* NiCp2 adsorbed on amorphous HfO2 with 6.7 OH per nm², 0.84 intact molecules per nm²: ωB97M-V//r2SCAN+rVV10 (remark: not checked against measurements; one small patch, and a learned potential made the glass) adsorbate binding energy Eb (more negative = stronger binding) -1.11 eV
* CpH adsorbed on bare Ru(0001), 0.99 intact molecules per nm²: vdW-DF2 (remark: the same calculation in r2SCAN+rVV10 missed its lab check) adsorbate binding energy Eb (more negative = stronger binding) -1.00 eV
* Mo(NtBu)2(NMe2)2 adsorbed on bare Mo(110), 0.65 intact molecules per nm²: rev-vdW-DF2 (remark: the same calculation in r2SCAN+rVV10 missed its lab check; at best metastable, as a reacted form is lower in r2SCAN+rVV10) adsorbate binding energy Eb (more negative = stronger binding) -4.69 eV
* SiH3Cl adsorbed on Si(100)-(2×1), with one Cl on each dimer atom, coverage 0.85 per nm², intact: rev-vdW-DF2//r2SCAN+rVV10 (remark: not checked against measurements) adsorbate binding energy Eb (more negative = stronger binding) -0.19 eV